LDA (CP2K, on a learned potential's structure, grid ry: 600, mesh ang: 28, transmission mesh ang: 130) run on Ru(10-11) GB with S_Ru at the expanded site finished: specific resistance γR = 0.636 fΩ m²
kinetic Monte Carlo on r2SCAN (VASP) run on surface oxygen on a monolayer Pt film on Ru(0001) after 1000 × 10⁻⁶ Torr·s of O2 at 400 K finished: O* coverage = 0.00 ML
HSE06 (CP2K, on a learned potential's structure, auxiliary basis: admm-tz2p) run on Si¹⁺–Si¹⁺–O pathway for silicon migration (entry 61, Si–Si distance of 2.31 Å and Si–O–Si angle of 150°) in model A of the interface between (110) silicon and SiO2 strained by -0.1% finished: reaction energy ΔE for the diffusion step = -2.20 eV
a tunnelling model on HSE06 + spin-orbit coupling run on As for Ge in the film (site 5, with 5 Ti, 1 Ge and 1 Si as neighbours) at a contact of amorphous Ti0.33(Si,Ge)0.67 on Si0.5Ge0.5, sample 2 finished: log10 of the specific contact resistivity in Ω·cm² = -8.47